HSE run on substitutional Sb on the In site in freestanding InSe monolayer (remark: such values missed their lab check) finished: double donor level (+1/+2) above Ev = 0.33 eV, double donor level (+1/+2) below Ec = 1.94 eV, absolute (+2/+1) transition level (vacuum level = 0) = -6.10 eV, donor level (0/+1) above Ev = 0.83 eV, donor ionization energy (0/+1) = 1.44 eV, absolute (+1/0) transition level (vacuum level = 0) = -5.61 eV
HSE06 + Boltzmann transport with a constant mean free path run on La2Ni2Zn [Immm, #71], structure optimized with r2SCAN, axes chosen so that c > b > a (remark: the same calculation in r2SCAN missed its lab check) finished: effective carrier density derived from the magnitude of the averaged Hall coefficient at 295 K = 3.32 ×10²² cm⁻³, 295 K Hall mobility per nm of MFP = 1.05 cm² V⁻¹ s⁻¹
HSE06 on r²SCAN geometries run on P63mc phase of ZnO incorporating 1.2×10²¹ Ge atoms per cm³ in place of 2.78% of its Zn atoms, periodically repeated neutral dopants, lattice constants fixed at the undoped r2SCAN values, no SOC (remark: this method missed its lab check) finished: c-axis optical effective mass of the undoped host at the same electron density in the rigid-band approximation = 0.520 m_0, free-carrier optical mass for light polarized perpendicular to c (rigid-band host, equal electron concentration) = 0.540 m_0
ωB97M-V//ωB97X-D3(BJ) run on gas-phase DEA reaction e⁻ + HBr → Br⁻ + H (remark: not checked against measurements) finished: reaction threshold energy from thermochemistry at 0 K = 0.39 eV
RPBE//rev-vdW-DF2 run on surface reaction between WCl5* and AlH3* giving AlH3Cl* and WCl4* on tungsten (110) (remark: this method puts whole depositions too far uphill) finished: reaction energy for separately adsorbed reactants and products = -1.00 eV
ωB97M-V/SMD//B3LYP-D4 with no outer waters run on aqueous [Sn(C2H3N3)(H2O)3]²⁺, distorted seesaw, singlet, ligand bound by 1 ring N, protonated at ring N; ligand, in any protonation state: 1,2,4-triazole finished: Wiberg bond index (WBI) for Sn–N(ligand ring) = 0.46, minimum Sn–water Wiberg bond order = 0.26, maximum tin–water bond order (Wiberg) = 0.35
harmonic transition-state theory on optB88-vdW//rev-vdW-DF2 run on cleavage of hydrogen from surface-bound CHCHCHCHCH, with CHCHCCHCH and H both staying adsorbed, on NiSi2(111) terminated by silicon (remark: the same calculation in rev-vdW-DF2 missed its lab check on barriers) finished: decadic logarithm of the forward rate coefficient in s⁻¹ at 200 °C = 3.2, decadic logarithm of the forward rate coefficient in s⁻¹ at 300 °C = 5.0, decadic logarithm of the forward rate coefficient in s⁻¹ at 400 °C = 6.2, log10 of the reverse rate constant in s⁻¹ at 300 °C, per site at unit coverages = 2.9
ωB97M-V/SMD//B3LYP-D4 run on first transition state encountered when HF and H3O⁺ jointly cleave the Si-O bond of Si(OH)3-OSiH3 (a cluster representing SiO2) in aqueous solution, 3 further explicit waters, etchant at 1 mol/L, its parts already together, associative path; at this point: Si-F forms and H transfer finished: Wiberg bond order (WBO) of the silicon–oxygen bond to the leaving group = 0.64, intrinsic atomic orbital (IAO) charge on the Si center = 1.91 e, intrinsic atomic orbital (IAO) charge of the departing oxygen = -1.04 e, Wiberg bond order of the Si–F bond being formed = 0.27
transition-state theory on HSE06-D3(BJ)//r²SCAN+rVV10 run on non-crystalline Ta2O5 with 4.7 surface OH groups per square nanometer, reaction O-[C3H9Si]* + HfCl4 → O-HfCl3* + [C3H9Si]Cl at a full inhibitor layer of (dimethylamino)trimethylsilane (bound by SiMe3(NMe2) + H* → SiC3H9* + C2H7N; 3.9 per nm²), 1.27 nm² slab cell, gas phase at 10 Pa (remark: not checked against measurements; a higher saddle may lie on the way; one patch of a glass that a learned potential made; the slab has a lower form; with estimated vibrations) finished: common logarithm of the net per-site reaction rate in s⁻¹ at 150 °C, competition from other reactions ignored = -23.5, common logarithm of the net per-site reaction rate in s⁻¹ at 250 °C, competition from other reactions ignored = -19.1, common logarithm of the net per-site reaction rate in s⁻¹ at 350 °C, competition from other reactions ignored = -16.1
PBEsol on r²SCAN+rVV10 geometries run on free-standing (001) slab of polar orthorhombic (Pca21) Hf0.5Zr0.5O2 with 6 cation layers, polar axis along c, alternating Hf/Zr layers, substitution of 2 Cl for one O, 1 per face per 26 Å² cell, face polarity labels taken from the as-cut slab (remark: not checked against measurements; the film left that phase as it relaxed, and what it became depends on the search) finished: surface excess energy per unit area, averaged over the top and bottom surfaces and referenced to the crystal and free HCl and H2O at 0 K = 0.970 J/m², energy measured from bulk monoclinic (P21/c) and reservoirs of free HCl and H2O at 0 K = 322.6 meV per cation, difference in vacuum energy level, positively poled face minus negatively poled face = -0.06 eV
PBE0-D3(BJ)/SMD//B3LYP-D4 run on aqueous cleavage of the Si-Cl bond of Si(OSiH3)(OH)2-Cl (a cluster model of SiO2 with leftover Cl) by water, microsolvated by 3 additional waters, in pure water, associative channel, not the lowest located (remark: this method missed its lab check) finished: activation free energy at 25 °C (largest rise from the reactants or any earlier minimum) = 44.5 kJ mol⁻¹
r²SCAN+rVV10//rev-vdW-DF2 run on the reaction CO* → C* + O* on Al/Co-terminated CoAl(110) (remark: the same calculation in rev-vdW-DF2 missed its lab check; the slab's lower magnetic state isn't used) finished: transition-state energy relative to the adsorbed reactant = 2.02 eV, apparent activation barrier, referenced to the gas-phase reactant = -0.50 eV
r²SCAN on r²SCAN+rVV10 geometries run on clean Cu(111), Cl atom (in CH3Cl2Si; bonded to Si) of reacted SiMeCl3 (split into CH3Cl2Si (on Cu) and Cl (on Cu)), adsorbed at a surface density of 1.14 × 10¹⁴ per cm² (remark: other products may be lower) finished: ground-state QTAIM charge of Cl = -0.75 e, Bader atomic charge q(Cl) in the core-hole final state, hole charge counted = -0.06 e, screening electrons gained by the adsorbate with the core hole (Bader count, which overstates charge transfer) = 0.62
GGA-PBEsol run on Hf-substituted perovskite BaTiO3 (5 Hf on Ti sites per 8 formula units), one quasi-random cell, stress-free, space group Amm2, pseudocubic axes a ≤ b ≤ c (remark: not checked against measurements; its symmetry isn't settled) finished: cell parameter a = 4.073 Å, unit-cell edge length b = 4.117 Å, c lattice parameter = 4.117 Å, V/Z = 69.04 Å^3, average cation–anion–cation bond angle between linked octahedra = 176.4 deg, maximum absolute deviation of the lattice angles α, β, γ from 90° = 0.1 deg
HSE06-D3(BJ)//r²SCAN+rVV10 run on mixed-dimer (2×4) reconstruction of otherwise bare GaP(001), reaction H* + H* → H2(g) (recombinative desorption) at the two atoms of one dimer (Ga-H and P-H), 2.36 nm² surface cell (remark: not checked against measurements; the surface rearranged as it relaxed) finished: reaction energy with products at infinite separation = 0.61 eV, reaction energy to the adsorbed products, before desorption = 0.53 eV, product desorption energy = 0.08 eV
r²SCAN run on Ti segregated at the Σ9 (221)[1-10] symmetric tilt grain boundary in bcc Mo, 1 solute atom per 0.89 nm² (remark: not checked against measurements) finished: segregation energy to the free surface, referenced to a substitutional solute in bulk Mo, most favourable site on either fracture surface (negative favours segregation) = -0.17 eV
CCSD(T)//ωB97X-D3(BJ) run on the gas-phase dissociative electron attachment e⁻ + GeH3(SH) → GeH2(SH) + H⁻ (remark: not checked against measurements) finished: reaction threshold energy from thermochemistry at 0 K = 2.76 eV
r²SCAN on r²SCAN+rVV10 geometries run on a free-standing (0001) film of 6 cation layers cut from wurtzite (P63mc) ZnO, 2×2 cell, with 2 × (NH2⁻ added on the positive face and H⁺ added on the negative face) per 36 Å² cell (remark: not checked against measurements) finished: surface energy γ (mean of both faces, relative to the crystal and free NH3 at 0 K) = 0.65 J/m², 0 K formation energy E_form relative to wurtzite bulk (P63mc) and NH3(g) = 122.6 meV per cation
r²SCAN on HSE06 geometries run on zinc-blende GaAs [F-43m], Cl on As's site, charge +1, spin 1/2, about C3v symmetry (remark: this charge is never the stable one) finished: total spin population on the As atoms = 0.30 electrons, total spin population on the Cl atoms = 0.07 electrons, total spin population on the Ga atoms = 0.62 electrons
LAK run on alpha-ThSi2-type LaSi2 [I41/amd], r2SCAN structure finished: average Fermi velocity = 7.64 ×10⁵ m/s
r²SCAN+rVV10 run on a free-standing (210) film of 4 cation layers cut from brookite (Pbca) TiO2, indexed on a 9.2 × 5.4 × 5.1 Å cell, bare (remark: not checked against measurements) finished: surface energy γ (mean of both faces) = 1.11 J/m², absolute vacuum-level difference between the two surfaces = 0.01 eV
rev-vdW-DF2 run on Si in place of one Al atom in the top plane of the Al/Ru-terminated RuAl(110) surface (remark: this method missed its lab check on pure metals) finished: Si_Al defect formation energy with chemical potentials from solid Si and solid Al = -0.40 eV, energy of the impurity at this site relative to the same kind of site 4.2 Å deep (negative means more stable here) = -0.04 eV
r²SCAN+rVV10 run on methylated silica glass (SiCOH) with three Si atoms per methyl group (simulation cell Si30C10O55H30), one CO2 molecule (remark: not checked against measurements; the glass is a bond-switching model) finished: E(host + gas) − E(host) − E(free gas) at the most stable site (median of 5 cells) = -0.42 eV, zero-point-corrected solution energy at the lowest-energy site (gas-phase reference, negative when bound, median over 5 cells) = -0.41 eV
HSE06 on r²SCAN geometries run on a-Ga-Zn-O (cation ratio Ga:Zn = 1:2), O atom (bonded to 1 Ga and 3 Zn; 2.86 Å from the defect) at an O vacancy holding one H (charge -1; as H on metal; the missing O was bonded to 1 Ga and 3 Zn; nearest metals Zn at 1.5 Å, Zn at 1.6 Å, Zn at 1.8 Å, Zn at 2.0 Å and Zn at 3.3 Å) (remark: such values missed their lab check; a learned potential made the glass; metals trap two of the electrons, and in HSE06 such forms are almost never as stable as charge +1) finished: C_Q(¹⁷O) = 4.12 MHz
r²SCAN run on a regular Ge-Ge bond near the interface of nitrided GeO2 on Ge(001), 1.1 Å into the Ge from interface 2, total charge +1, reaction: Ge-H-Ge → Ge-Ge + H on a nearby anion (remark: one path at one site in one model; not checked against measurements) finished: Ea,fwd = 1.75 eV
r²SCAN-D4//ωB97X-D3(BJ) run on gas-phase ion-pair dissociation e⁻ + InFI → InI⁺ + F⁻ + e⁻ (remark: not checked against measurements) finished: reaction threshold energy from thermochemistry at 0 K = 8.50 eV
ωB97M-V//ωB97X-D3(BJ) run on gas-phase dissociation SnEtCl2⁻ → SnCl2⁻ + C2H5 (remark: not checked against measurements) finished: dissociation energy at 0 K = 2.34 eV
r²SCAN+rVV10 run on atomic F adsorbed on a free monolayer of h-BN, adsorbate surface density 0.74 × 10¹⁸ m⁻² (remark: the gap nearly closes, so it's sensitive to the cell and method) finished: E_def,surf = 1.77 eV, interaction term of the adsorption energy, with adsorbate and surface in their deformed geometries = -3.38 eV, nonlocal dispersion contribution to the adsorption energy = -0.06 eV, ΔZPE_ads = 0.07 eV, ω_max of the adsorbate (harmonic) = 922 cm-1
transition-state theory on ωB97M-V//PBE0-D3(BJ) run on gas-phase reaction TiCp2Cl2 + H2 → TiCp2HCl + HCl (remark: not checked against measurements) finished: log10 of the rate per molecule in s⁻¹ at a co-reactant partial pressure of 100 Pa and 200 °C = -11.3, log10 of the rate per molecule in s⁻¹ at a co-reactant partial pressure of 100 Pa and 300 °C = -8.7, log10 of the rate per molecule in s⁻¹ at a co-reactant partial pressure of 100 Pa and 400 °C = -6.8
r²SCAN run on elemental tantalum (Ta) [Im-3m, #229], one fluorine atom captured by a single vacancy, vacancies in thermal equilibrium, HF and H2 partial pressures of 1 bar each, neglecting compound formation (remark: not checked against measurements) finished: log₁₀ ceq (dissolved F atoms per host atom, T = 100 °C) = -31.9, log₁₀ ceq (dissolved F atoms per host atom, T = 400 °C) = -19.2, log₁₀ ceq (dissolved F atoms per host atom, T = 800 °C) = -13.3
HSE06+rVV10 on r²SCAN+rVV10 geometries run on one Bi atom on suspended single-layer 1H-WS2 containing one W vacancy (remark: not checked against measurements; leaving the opening costs more) finished: through-sheet diffusion barrier from the deepest site = 2.42 eV
RPBE//rev-vdW-DF2 run on elementary step SiHCl3* → SiHCl2* + Cl* on NiSi(111) (Ni/Si termination, Si precoverage 2.6 nm⁻²), surface cell area 1.16 nm² (remark: the clean surface was searched harder than the layer) finished: difference in gas-referenced transition-state energy between the covered and clean surfaces (covered − clean) = 0.54 eV